1. polar Pca2₁ phase of HfO2 with 12.5 cat.% Ti, Hf28Ti4O64 SQS (one configuration), (001) film strained biaxially by -2%, collective polarization reversal, anions crossing the cation planes, Pbcm-mediated: HSE06 on r2SCAN+rVV10 geometries (remark: not checked against measurements) ferroelectric switching barrier 135.8 meV per formula unit
2. single Zn atom adsorbed at the B step edge (triangular microfacet) of Ru(0001): transition-state theory on RPBE with PBEsol's prefactor (remark: the same calculation in r2SCAN+rVV10 missed its lab check on barriers) downhill hop rate across the step edge, per path, 25 °C 9.9e+06 s⁻¹, downhill hop rate across the step edge, per path, 100 °C 1.2e+08 s⁻¹, downhill hop rate across the step edge, per path, 250 °C 2.1e+09 s⁻¹, downhill hop rate across the step edge, per path, 400 °C 1e+10 s⁻¹
3. (110)-stacked superlattice of perovskite-structured SrTiO3 and SrZrO3, alternating slabs 3 and 1 cation planes thick, cell and ions relaxed without stress, sp. gr. P21, pseudocubic axes ordered a ≤ b: LDA (remark: the same calculation in r2SCAN+rVV10 missed its lab check; the cell is polar, so this may be a frozen ferroelectric's response; omits the quantum motion that keeps real SrTiO3 non-polar) soft-mode wavenumber along a 87 cm⁻¹, b-axis soft-mode frequency 131 cm⁻¹, soft-mode frequency (E ∥ c) 138 cm⁻¹, soft-mode dielectric strength normalised to the sum over all polar phonons (E ∥ a) 0.13, soft-mode fraction of the ionic dielectric constant along b 0.15, fraction of the c-axis ionic permittivity due to the soft mode 0.20
4. reaction [Ti(H2O)6]³⁺ + NH2OH ⇌ [Ti(NH2OH)(H2O)5]³⁺ + H2O in aqueous solution, ligand, in any protonation state: hydroxylamine: PBE0-D3(BJ)/SMD//B3LYP-D4 with no outer waters (remark: the same calculation in ωB97M-V/SMD missed its lab check; the method's mean absolute error on like measurements is 10.0 log units) log₁₀ K_bind (25 °C) 7.4
5. Y-doped Cu Σ5 (310)[001] symmetric tilt grain boundary (fcc), one impurity atom per 0.81 nm²: r²SCAN (remark: not checked against measurements) ΔE_seg,FS from substitutional bulk Cu, minimum-energy site on either fracture surface, negative if bound -2.00 eV
6. CHCHNCH/NiAl(100) (Al-terminated): RPBE//rev-vdW-DF2 (remark: the same calculation in rev-vdW-DF2 missed its lab check) formation energy referenced to gas-phase CH4, NH3 and H2 4.01 eV
7. aqueous-phase first transition state for Si-N bond cleavage of Si(CH3)3-NHSiH3, a SiCN cluster model, by OH⁻ in the presence of N(CH3)4⁺, 3 further explicit waters, etchant at 1 mol/L, its parts already together, associative path; at this point: Si-O forms: ωB97M-V/SMD//B3LYP-D4 bond order (Wiberg) of the Si–N linkage to the departing fragment 0.59, IAO net charge q(Si) of the central atom 1.45 e, IAO atomic charge on the departing N atom -1.15 e, Wiberg bond order (WBO) of the forming silicon–oxygen bond 0.26
8. amorphous In-Ga-O with In:Ga = 3:1, In atom (bonded to 5 O; 3.77 Å from the defect) at an O vacancy with one H 3.2 Å away (charge -1; as H on metal; the missing O was bonded to 4 In; the metals nearest to the vacant site are In at 1.8 Å, In at 1.8 Å, In at 2.4 Å, In at 3.8 Å and In at 3.8 Å): r²SCAN (remark: such values missed their lab check, which had only other elements; a learned potential made the glass; metals trap two of the electrons, and in HSE06 such forms are almost never as stable as charge +1) indium-115 quadrupolar coupling C_Q 206 MHz, quadrupolar asymmetry parameter ηQ 0.89
9. gas-phase ion-pair formation e⁻ + NbF5(NHMe2) → NbF4(NHMe2)⁺ + F⁻ + e⁻: B2GP-PLYP-D3(BJ)//ωB97X-D3(BJ) (remark: not checked against measurements) minimum energy thermochemically required for the reaction at 0 K 8.99 eV
10. monoclinic hafnia, complex of a vacant O site and an Al atom occupying a Hf lattice site (VO–AlHf), oxygen site having 4 hafnium neighbours, mean distance 2.20 Å, excess of spin-up over spin-down worth 1 μB at charge 0 and 0 μB at charge -1, charge 0 relaxed to a metastable form: r²SCAN (remark: such energies were too low in their lab check) Eem for electron capture at q = 0 (vertical, if radiative) 0.26 eV, vertical electron photoionization energy of the defect in charge state -1 2.14 eV
11. α-cristobalite SiO2(101) with 4.9 F atoms per nm², ligand transfer F* + SnCl4 → Cl* + SnFCl3, which hands Cl to a top Si atom (originally bonded to 3 O and 1 F), 1.63 nm² surface cell: transition-state theory on HSE06-D3(BJ)//r2SCAN+rVV10 (remark: r2SCAN+rVV10 missed its lab check on barriers) log10 of the pseudo-first-order rate constant in s⁻¹ per free site, from the gas at 1 Torr and 150 °C -14.5, log10 of the pseudo-first-order rate constant in s⁻¹ per free site, from the gas at 1 Torr and 250 °C -11.7, log10 of the pseudo-first-order rate constant in s⁻¹ per free site, from the gas at 1 Torr and 350 °C -9.7, log10 of the rate constant (s⁻¹) from the adsorbed state at 150 °C -7.8, log10 of the rate constant (s⁻¹) from the adsorbed state at 250 °C -4.2, log10 of the rate constant (s⁻¹) from the adsorbed state at 350 °C -1.7
12. amorphous Ga-Zn-O with Ga:Zn = 1:5, Zn atom (bonded to 4 O; 2.27 Å from the defect) at an O vacancy (charge +2; the missing O was bonded to 5 Zn; nearest metals Zn at 2.3 Å, Zn at 2.3 Å, Zn at 2.4 Å, Zn at 2.6 Å and Zn at 2.7 Å): r²SCAN (remark: such values missed their lab check; a learned potential made the glass; includes a lasting rearrangement of the glass; the sign means little, as η is near 1) electric quadrupole interaction constant C_Q(⁶⁷Zn) 13.7 MHz, quadrupolar asymmetry parameter ηQ 0.96
13. AlSb (F-43m) with Sn replacing 3.12% of the Al atoms (5.4×10²⁰ cm⁻³), non-SOC calculation, ordered array of charge-neutral dopants, undoped r2SCAN+rVV10 cell parameters: TASK on r2SCAN geometries (remark: not checked against measurements; one dopant per cell can't show mixed charge states) number of free charge carriers in the host bands per impurity atom 0.00
14. a-Si3N4 surface model with NH2 and NH terminations (areal densities of 4.3 and 4.3 nm⁻², respectively), band of the symmetric N-H stretch of NH2 bonded to Si (the lower in wavenumber of 2 such; one mode per cell) at the reacting site after the step N-H* + SiMe3(NMe2) → N-SiMe3* + HNMe2, cell area 1.2 nm²: rev-vdW-DF2 (remark: one small patch, and a learned potential made the glass; the product may have lower forms) average length of the stretching bonds 1.025 Å
15. B solute at a symmetric Σ11 (332)/[1-10] tilt boundary in BCC W, areal solute density 1.06 atoms/nm²: RPBE (remark: the same calculation in r2SCAN missed its lab check) lowest segregation energy E_seg,min with respect to the most stable solute site in bulk W (negative if bound) -2.74 eV
16. 5-coordinated surface site of GaF3 (01-12), ligand transfer F* + TiCl4 → Cl* + TiFCl3, which hands Cl to a top Ga atom (originally bonded to 5 F), 2.01 nm² surface cell: HSE06-D3(BJ)//r2SCAN+rVV10 (remark: not checked against measurements) ΔE of the deepest bound state found vs. the separated reactants -1.90 eV